At the harmonic transition-state theory on RPBE//rev-vdW-DF2 level, CH3CH(CH3)OH(ads) → CH3CH(CH3)O(ads) + H(ads) on Mo(110) at an O precoverage of 10.7 nm⁻² (1.12 nm² cell) (remark: the layer has a lower arrangement that the search missed; any barrier to entering the layer is left out; may be too fast, as any rise to the separated fragments isn't counted) shows a log10 of the reaction probability per collision from the gas (300 °C, if the layer doesn't block it) of -8.0.
At the harmonic transition-state theory on RPBE//rev-vdW-DF2 level, H split-off from the Ru(C6H6)(chd) adsorbate, leaving Ru(cyclo[CCHCHCHCHCH])(chd)* and H*, on Ru(10-15) precoated with 5.9 CO per square nanometre (1.69 nm² cell, chd: 1,3-cyclohexadiene) (remark: any barrier to entering the layer is left out; may be too fast, as any rise to the separated fragments isn't counted) shows a log10 of the reaction probability per collision from the gas (300 °C, if the layer doesn't block it) of -8.9.
At the harmonic transition-state theory on r²SCAN+rVV10//rev-vdW-DF2 level, the reaction chd* → cyclo[CH2CHCHCHCHCH]* + H* on Rh(111) precovered with 1.9 (MeCp) per nm² (1.57 nm² cell, chd: 1,3-cyclohexadiene) (remark: the same calculation in rev-vdW-DF2 missed its lab check on clean surfaces' barriers; any barrier to entering the layer is left out; the saddle is mainly another motion than the bond's breaking; the slab's lower magnetic state isn't used; may be too fast, as any rise to the separated fragments isn't counted) shows a log10 of the reaction probability per collision from the gas (300 °C, if the layer doesn't block it) of 0.0.
According to harmonic transition-state theory on optB88-vdW//rev-vdW-DF2, the reaction Al(CH3CH(CH2)CH3)3* → Al(CH3CH(CH2)CH3)2* + CH3CH(CH2)CH3* on Al/Ni-terminated NiAl(110) precovered with 1.2 iPr-amd per nm² (1.64 nm² cell, iPr-amd: N,N'-diisopropylacetamidinate) (remark: the same calculation in rev-vdW-DF2 missed its lab check on clean surfaces' barriers; getting through the layer probably has a higher barrier; may be too fast, as any rise to the separated fragments isn't counted) has a log10 of the reaction probability per collision from the gas (300 °C, if the layer doesn't block it) of -3.5.
At the harmonic transition-state theory on RPBE//rev-vdW-DF2 level, the reaction AlH2(Me-amd)* → AlH2* + Me-amd* on Al-terminated RuAl(100) (Me-amd: N,N'-dimethylacetamidinate) (remark: the saddle is mainly another motion than the bond's breaking) shows a log10 of the reaction probability per collision from the gas (300 °C) of -1.7.
According to harmonic transition-state theory on r²SCAN+rVV10//rev-vdW-DF2, CH3OH* → CH2OH* + H* on Ir(111) precovered with 1.9 hfac nm⁻² (1.61 nm² cell, hfac: hexafluoroacetylacetonate) (remark: the same calculation in rev-vdW-DF2 missed its lab check on clean surfaces' barriers; any barrier to entering the layer is left out) has a log10 of the reaction probability per collision from the gas (300 °C, if the layer doesn't block it) of -2.0.